Calculated properties

InAl3P4 (Pmc21), (230) surface
functional: r²SCAN
ionisation energy: 5.92 eV

(001) NaNi2AlO6 surface (C2/m), spin polarization neglected
functional: r²SCAN
ionisation energy: 4.82 eV

(311) Ba2CdSeO6 surface (Fm-3m)
functional: r²SCAN
ionisation energy: 5.27 eV

(131) Lu2Hf3N6 surface (C2/m)
functional: r²SCAN
ionisation energy: 3.93 eV

(11-20) CuBe2ScO4 surface (P-3m1)
functional: r²SCAN
ionisation energy: 3.81 eV

YInO3 (P63cm), (11-20) surface
functional: r²SCAN
ionisation energy: 5.95 eV

MgHfGe3O9 (R-3), (0001) surface
functional: r²SCAN
ionisation energy: 5.95 eV

(10-10) Al5C3N surface (P63mc)
functional: r²SCAN
ionisation energy: 4.14 eV

(01-16) Rb4Sc3Sb3Se8 surface (P-3m1)
functional: r2SCAN+rVV10
ionisation energy: 3.75 eV

CdZn(NH2)F3 (Pmn21), (100) surface
functional: r²SCAN
ionisation energy: 6.45 eV

MgPdTeO6 (P-31c), (0001) surface
functional: r²SCAN
ionisation energy: 8.34 eV

(11-20) Sc2CO surface (P-6m2)
functional: r²SCAN
ionisation energy: 2.88 eV

(110) Ca2YMoO5N surface (Cmc21)
functional: r²SCAN
ionisation energy: 5.54 eV

(001) RuOsTe4 surface (P212121)
functional: r2SCAN+rVV10
ionisation energy: 4.74 eV

MgAlF5 (C2/c), (10-1) surface
functional: r²SCAN
ionisation energy: 9.08 eV

NaLiF2 (P4/mmm), (110) surface
functional: r²SCAN
ionisation energy: 7.29 eV